DFT results

Formula & Space group & System & Method & Frequency of the lowest Γ-point optical mode (negative values denote imaginary frequencies) [cm^-1] \\
\hline
orthorhombic Ba$_{2}$BiTaO$_{6}$ & Amm2 & - & MACE-MPA-0 (machine-learned potential) & 13.78 \\
orthorhombic Sc$_{2}$GaAlN$_{4}$ & Pmm2 & - & PET-MAD-S 1.6 (machine-learned potential) & -213.7 \\
D022 tantalum trialuminide & - & uniaxial strain ε = +1% along [001] & PET-OMat-S (machine-learned potential) & 161.1 \\
rhombohedral KLiBi$_{2}$O$_{6}$ & R3m & - & PBE & -118.2 \\